Computed values

- InScFr2Cl6 (#225), (110) slab, 15.4 Å thick layer: MS0 (remark: doubtful: it includes the strain energy of another functional's geometry) surface energy γ 0.13 J m-2
- InNaSe2 (#166), (11-20) slab, 7.9 Å thick layer: LAK (remark: doubtful: it includes the strain energy of another functional's geometry) surface energy γ 0.28 J m-2
- In3RuY2 (#194), (10-10) slab, 5.0 Å thick layer: PET-MAD-S 1.6 (machine-learned potential) surface energy γ 1.15 J m-2
- NbTiZrN3 (#15), (010) slab, 4.7 Å thick layer: DFT-r2SCAN surface energy γ 2.61 J m-2
- TiRuRhZn (P4mm), (110) surface, 8.6 Å film: DFT-r2SCAN surface energy γ 2.24 J m-2
- HfSn2SiO8 (Immm), (010) surface, 9.8 Å film: HSE03 (remark: doubtful: it includes the strain energy of another functional's geometry) surface energy γ 1.02 J m-2
- Co4PtNi (Pmm2), (110) surface, 6.2 Å film: DFT-HSE06 (remark: doubtful: it includes the strain energy of another functional's geometry) surface energy γ 1.58 J m-2
- NbMo (Fd-3m), (001) surface, 12.8 Å film: HISS (remark: doubtful: it includes the strain energy of another functional's geometry) surface energy γ 3.51 J m-2
- Ti10Sn7 (P-31m), (10-10) surface, 14.1 Å film: DFT-HSE06 (remark: doubtful: it includes the strain energy of another functional's geometry) surface energy γ 1.64 J m-2
- Ga2CuBa (#63), (001) slab, 3.5 Å thick layer: r2SCAN+D3(BJ)-ATM surface energy γ 1.10 J m-2
- Fe4Mn3 (#12), (110) slab, 3.8 Å thick layer: DFT-HSE06 (remark: doubtful: it includes the strain energy of another functional's geometry) surface energy γ 2.06 J m-2
- Au2MgCa (#166), (11-20) slab, 11.6 Å thick layer: HSEsol (remark: doubtful: it includes the strain energy of another functional's geometry) surface energy γ 0.92 J m-2
- perovskite HfSrS3 (#62), (100) slab, 7.0 Å thick layer: PET-OMat-S+D3(BJ) (machine-learned potential) surface energy γ 0.78 J m-2
- In2CaGe2 (#164), (11-20) slab, 6.6 Å thick layer: optB88-vdW (remark: doubtful: it includes the strain energy of another functional's geometry) surface energy γ 0.71 J m-2
- MgCa2O3 (#71), (010) slab, 11.6 Å thick layer: DFT-HSE06 surface energy γ 0.68 J m-2
- Zn2CdSe3 (#9), (010) slab, 18.4 Å thick layer: r2SCAN+D4 surface energy γ 0.49 J m-2
- CuGeP2 (I-42d), (110) surface, 7.5 Å film: DFT-PBEsol surface energy γ 0.90 J m-2
- Zn2CdS3 (#44), (100) slab, 9.7 Å thick layer: r2SCAN+D4 surface energy γ 0.61 J m-2
- double perovskite PtCoLa2O6, (010) slab, 8.7 Å thick layer: DFT-PBEsol surface energy γ 1.01 J m-2
- ordered CdS0.75Se0.25 (#12), (010) slab, 3.9 Å thick layer: DFT-r2SCAN surface energy γ 0.50 J m-2
- Ir2TaZr (#123), (110) slab, 10.5 Å thick layer: optB88-vdW (remark: doubtful: it includes the strain energy of another functional's geometry) surface energy γ 2.57 J m-2
- WVNbTa (#216), (110) slab, 11.2 Å thick layer: DFT-PBEsol surface energy γ 2.74 J m-2
- Zn2Ag5Ba (#71), (010) slab, 7.6 Å thick layer: PET-OMat-S (machine-learned potential) surface energy γ 0.63 J m-2
- Ag2LaMg (#194), (11-20) slab, 9.6 Å thick layer: DFT-r2SCAN surface energy γ 0.90 J m-2
- Au3Sn2Sb2 (C2/m), (110) surface, 12.1 Å film: DFT-r2SCAN surface energy γ 0.57 J m-2
- AgAuMgSr (#160), (11-20) slab, 14.0 Å thick layer: r2SCAN+SOC (remark: doubtful: it includes the strain energy of another functional's geometry) surface energy γ 0.79 J m-2
- Co3Ru5 (#156), (11-20) slab, 6.6 Å thick layer: DFT-HSE06 (remark: doubtful: it includes the strain energy of another functional's geometry) surface energy γ 2.54 J m-2
- GaZnFe4 (#12), (110) slab, 7.0 Å thick layer: DFT-PBEsol surface energy γ 1.58 J m-2
- Fe9Ge (#12), (010) slab, 4.0 Å thick layer: MACE-MPA-0 (machine-learned potential) surface energy γ 2.13 J m-2
- Ni2Ti6N (#12), (100) slab, 15.1 Å thick layer: DFT (LDA) (remark: doubtful: it includes the strain energy of another functional's geometry) surface energy γ 2.77 J m-2
- L12 SnPt3 (#221), (311) slab, 3.6 Å thick layer: vdW-DF2 (remark: doubtful: it includes the strain energy of another functional's geometry) surface energy γ 0.84 J m-2
- TiW3 (Fm-3m), (110) surface, 6.7 Å film: PET-OMAD-S (machine-learned potential) surface energy γ 3.08 J m-2